Simulation summary

crystal & system & method & remark & result \\
\hline
InGaZnO4 (amorphous, low density, 5.24 g/cm³) & metal with the most spin at an O vacancy holding one H (charge 0; with one electron trapped on metals) & HSE06 on r2SCAN geometries & not checked against measurements; a learned potential made the glass; this method's Ga and In couplings were 30 to 70% too small in two measured radicals; the isotropic part lacks core polarization; such forms are almost never the stable ones; most sites may ionize in a larger cell; some sites aren't minima in HSE06 & isotropic ⁶⁹Ga hyperfine coupling (mean over 5 sites where that is Ga) 1923 MHz; isotropic ⁶⁹Ga hyperfine coupling (lowest of 5 sites where that is Ga) 911 MHz; isotropic ⁶⁹Ga hyperfine coupling (highest of 5 sites where that is Ga) 4183 MHz; scatter (1σ) of the isotropic ⁶⁹Ga hyperfine coupling (over 5 sites where that is Ga) 1318 MHz \\
Ga2O3 with an amorphous structure & Ga atom (neighbours O at 1.85, 1.86 and 1.87 Å; H at 1.93 Å; nearest metal Ga at 2.71 Å; 1.65 Å from the defect) at an O vacancy holding one H (charge 0; as H on metal; the missing O was bonded to 3 Ga; nearest metals Ga at 1.6 Å, Ga at 1.8 Å, Ga at 2.0 Å, Ga at 3.2 Å and Ga at 3.4 Å) & HSE06 on r2SCAN geometries & not checked against measurements; a learned potential made the glass; this method's Ga and In couplings were 30 to 70% too small in two measured radicals; the isotropic part lacks core polarization; this form is never the stable one in HSE06 & isotropic hyperfine parameter for ⁶⁹Ga 1216 MHz; ⁶⁹Ga principal hyperfine coupling (smallest in magnitude) 1170 MHz; intermediate-magnitude principal component of the gallium-69 hyperfine interaction 1173 MHz; principal ⁶⁹Ga HFCC (largest in magnitude) 1305 MHz \\